Simulation summary

gas-phase dissociative ionization e⁻ + SnMeBr → SnBr⁺ + CH3 + 2 e⁻ | CCSD(T)//ωB97X-D3(BJ) (remark: not checked against measurements) | 0 K thermochemical limit for the reaction: 9.44 eV
Hf(NEtMe)4 adsorbed on amorphous InGaZnO4 with 6.9 OH per nm², coverage 0.43 per nm², intact | ωB97M-V//r2SCAN+rVV10 (remark: not checked against measurements; one small patch, and a learned potential made the glass; the surface is metastable, as it has a lower form; at best metastable, as a reacted form is lower in r2SCAN+rVV10) | Ead (negative values indicate attraction to the surface): -2.61 eV
amorphous Ga-Zn oxide (Ga:Zn = 1:2), O atom (bonded to 3 Ga; 3.67 Å from the defect) at interstitial H (charge -1; as a hydroxyl; nearest metals Ga at 2.3 Å, Ga at 2.5 Å, Ga at 2.6 Å, Zn at 3.1 Å and Zn at 3.1 Å) | LAK on r2SCAN geometries (remark: such values missed their lab check; a learned potential made the glass; metals trap two of the electrons, and in HSE06 such forms are almost never as stable as charge +1) | NQCC C_Q for ¹⁷O: 5.64 MHz
zinc-blende InP (F-43m), Ru on In's site, charge +1, no free-carrier scattering, 1e20 defects/cm³ | r2SCAN + T-matrix and Boltzmann transport (remark: this method missed its lab check on dopants that give free carriers; the defect's scattering is probably a little low) | mean phonon-defect scattering rate τ⁻¹ at a frequency of 0.5 THz: 0.015 ns⁻¹ | mean phonon-defect scattering rate τ⁻¹ at a frequency of 1 THz: 0.49 ns⁻¹ | mean phonon-defect scattering rate τ⁻¹ at a frequency of 1.5 THz: 8.4 ns⁻¹ | mean phonon-defect scattering rate τ⁻¹ at a frequency of 2 THz: 37 ns⁻¹ | mean phonon-defect scattering rate τ⁻¹ at a frequency of 3 THz: 54 ns⁻¹